trigonal K3Sr(BO3)2 (P-3m1)
functional: HSE06
computed band-gap energy: 0.00 eV